Simulation summary

r2SCAN+rVV10 shifted to the HSE06 gap run on orthorhombic SnK2I4 (space group #65) finished: refractive index at 589 nm (along a) = 2.09, refractive index at 589 nm (along b) = 2.12, refractive index at 589 nm (along c) = 2.18
r2SCAN run on tetragonal Cu2Pd3V (space group #123) finished: magnetic moment = 0.0 μB/atom
r2SCAN+rVV10 run on monoclinic In3Te2Se2 (space group #12) finished: plasma frequency = 3.48 eV, rms Fermi velocity = 7.95 ×10⁵ m/s, resistivity times mean free path = 33.4 ×10⁻¹⁶ Ω m², lowest plasma frequency = 2.54 eV, highest plasma frequency = 3.94 eV, resistivity times mean free path along best axis = 26.2 ×10⁻¹⁶ Ω m²
r2SCAN run on LaCuGeN (space group P4/nmm) finished: plasma frequency = 4.25 eV, rms Fermi velocity = 7.43 ×10⁵ m/s, resistivity times mean free path = 21.7 ×10⁻¹⁶ Ω m², lowest plasma frequency = 2.09 eV, highest plasma frequency = 4.99 eV, resistivity times mean free path along best axis = 16.5 ×10⁻¹⁶ Ω m²
r2SCAN run on orthorhombic Ga5InRh6 (space group #65) finished: mean Bader basin volume (Rh) = 16.6 Å³, mean Bader basin volume (In) = 13.4 Å³, mean Bader basin volume (Ga) = 11.1 Å³
r2SCAN run on tetragonal Sn2Pt9V (space group #123) finished: site moments (V) = 1.48 μB
r2SCAN run on tetragonal TaSrO3 (space group #127) finished: resistivity times mean free path along worst axis = 15.1 ×10⁻¹⁶ Ω m²
r2SCAN+rVV10 run on monoclinic BaGeS3 (space group #14) finished: quadrupole coupling size (Ge) = 38.5 MHz, highest NQR line (Ge) = 6.10 MHz